Calculated properties

Formula	Symmetry	Case	observed	Theory	Result
orthorhombic LaYO3	Pnma, orthorhombic	temperature: 200	-	Boltzmann equation in PET-MAD, on a structure that the potential relaxed and DFT didn't	coherence fraction κ_C/κ_L at 200 K (MLIP, BTE) 22 %; τ_4ph⁻¹/τ_tot⁻¹ for heat-carrying phonons at T = 200 K (machine-learned potential, Boltzmann equation) 11 %; MFP below which phonons contribute 50% of κ_lat at 200 K (ML potential, BTE) 11.0 nm
Hf2N2Te	P-3m1, trigonal	-	-	r²SCAN	mean atomic volume 16.4 Å³/atom
Cs3AuO2	P42/mnm, tetragonal	-	-	HSE	calculated energy gap 3.09 eV
Cs4Ra2SnAs4	Cc, monoclinic	-	-	HSE	calculated E_g (direct) 1.04 eV; calculated band gap with SOC 1.03 eV
Ti8O	P-3m1, trigonal	-	-	GGA-PBE	magnetization M 0.00 μ_B/atom
Li2Mn3V2Cl12	P312	-	-	GGA-PBE	mean atomic volume 20.9 Å³/atom
ZrTi2Zn2	I4/mmm, tetragonal	-	-	r²SCAN	formation energy per atom -0.23 eV atom⁻¹
LuAc2WO6	P21/c, monoclinic	-	-	r2SCAN+U	shear modulus G 66.9 GPa; elastic modulus 176 GPa
Mn2Ru(CN)6	P-31m	-	-	r²SCAN	magnetization M 0.00 μ_B/atom
Gd2NiIr3Si4	P-4m2, tetragonal	-	-	r²SCAN	formation energy per atom -1.06 eV atom⁻¹
Ti2Sb	I4/mmm, tetragonal	-	-	r²SCAN	mean atomic volume 18.9 Å³/atom
B6O	R-3m, rhombohedral	-	-	GGA-PBE	magnetization M 0.00 μ_B/atom
MnSn2O6	P-421m, tetragonal	-	-	r2SCAN+U	formation energy per atom -1.88 eV atom⁻¹
ordered K0.5Na0.5F	Fd-3m, cubic	-	-	r²SCAN	calculated energy gap 6.98 eV
MgNi2(BO3)2	Pnnm, orthorhombic	-	-	r2SCAN+U	largest atom-resolved magnetic moment 1.72 μ_B; magnetisation μ_0M 0.00 T; energy of the lowest non-ferromagnetic order relative to the ferromagnetic state -8 meV per magnetic atom
SnP2S6	R3, rhombohedral	-	-	GGA-PBE	mean atomic volume 27.3 Å³/atom
LiMnOF	P3m1	-	-	r2SCAN+U	E(trial's own order) − E(lowest order found, collinear or not) 10.3 meV per magnetic atom; stabilisation energy of non-collinear magnetic order at fixed crystal structure 15.1 meV per magnetic atom; spin-spin angle θ_ij of the nearest noncollinear pair 120 degrees; stabilisation energy of non-collinear magnetic order with respect to the lowest-energy collinear order 10.3 meV per magnetic atom; noncoplanar stabilization energy relative to the most stable coplanar or collinear spin configuration 0.0 meV per magnetic atom; energy of the FM state above the lowest magnetic order (collinear or noncollinear) 133 meV per magnetic atom
Mn3AsTe2	R-3m, rhombohedral	-	-	r²SCAN	formation energy per atom -0.45 eV atom⁻¹
α-ThSi2-type LaGe2	-	-	-	r²SCAN	contribution of germanium p states to the DOS at the Fermi energy 0.144 per eV per atom of any kind
thortveitite-type Mn2P2O7	-	-	density = 3.71 g/cm³ (monoclinic, 298 K)	r²SCAN	density ρ 3.74 g/cc; cohesive energy 5.35 eV atom⁻¹
LaRu2P2	I4/mmm, tetragonal	nonmagnetic calculation	LaRu2P2 (I4/mmm): band gap = 0 eV (a metal, no gap)	r²SCAN	calculated energy gap 0.00 eV
NbVF6	P-1, triclinic	-	-	r2SCAN+U	formation energy per atom -3.18 eV atom⁻¹
Li2CuFeO4	P21/m, monoclinic	-	-	r2SCAN+U	density ρ 4.64 g/cc; energy relative to the most stable decomposition products 40 meV/atom
LiGaO2	P41212, tetragonal	-	LiGaO2 (orthorhombic, point group mm2, Pna21): density = 4.187 g/cm³ (single crystal)	r²SCAN	density ρ 4.05 g/cc; energy relative to the most stable decomposition products 17 meV/atom; cohesive energy 4.72 eV atom⁻¹